Ca₂ZnP₂ in #36 by r²SCAN -> CBM effective mass 0.38 m0
AgMnTeO₆ in #163 by r²SCAN -> average atomic basin volume of silver from Bader analysis 15.2 Å3, average atomic basin volume of manganese from Bader analysis 6.6 Å3, average atomic basin volume of tellurium from Bader analysis 8.7 Å3, average atomic basin volume of oxygen from Bader analysis 12.5 Å3
RbOsO₄F in #12 by r²SCAN -> principal EFG component Vzz at the Rb site -2.98 ×10²¹ V/m², Rb quadrupolar asymmetry parameter ηQ 0.73, Rb quadrupolar coupling magnitude 9.62 MHz, highest Rb NQR frequency 5.23 MHz, principal EFG component Vzz at the F site 11.5 ×10²¹ V/m², F quadrupolar asymmetry parameter ηQ 0.06
BaFeSn₃ in #107 by r²SCAN -> E_form -0.26 eV atom⁻¹